First-principles data

[hybrid DFT (HSE06)] Mg2Zn4S5Se (space group Pmm2, #25): E_f = -0.93 eV/atom
[DFT-PBEsol] Ga2InSb2 (space group P-3m1, #164): E_f = 0.02 eV/atom
[optPBE-vdW] TiNb3C2P2 (space group P3m1, #156): E_f = -0.93 eV/atom
[LAK] RhPSe (space group P2_13, #198) (remark: doubtful: it includes the strain energy of another functional's geometry): E_f = -0.62 eV/atom
[PET-OMAD-S (machine-learned potential)] Ti2Mo (space group I4/mmm): E_f = -0.06 eV/atom
[PET-OMat-S (machine-learned potential)] TaPd (space group P4/mmm, #123): E_f = -0.30 eV/atom
[DFT (r2SCAN)] Ni2Ag5 (space group C2/m, #12): E_f = 0.22 eV/atom
[DFT-PBEsol] Zn3As2O8 (space group P-1): E_f = -1.38 eV/atom
[PET-MAD-S 1.6 (machine-learned potential)] ordered Y3CuAl0.5In1.5 (space group I4mm, #107): E_f = -0.47 eV/atom
[SevenNet-0 (machine-learned potential)] Mo3Si4C7 (space group R3m, #160): E_f = 0.04 eV/atom
[DFT (LDA)] Na2PH (space group I4mm, #107): E_f = -0.37 eV/atom
[r²SCAN+SOC] YPdZnGa2 (space group I-4m2, #119): E_f = -0.68 eV/atom
[MACE-MPA-0 (machine-learned potential)] YAuS2 (space group R-3m): E_f = -1.31 eV/atom
[DFT (LDA)] ZrAlSe (space group P4/nmm, #129): E_f = -0.93 eV/atom
[revTPSS] VNb2N3 (space group Cm) (remark: doubtful: it includes the strain energy of another functional's geometry): E_f = -1.20 eV/atom
[DFT (r2SCAN)] Pt3In (space group P6_3/mmc, #194): E_f = -0.38 eV/atom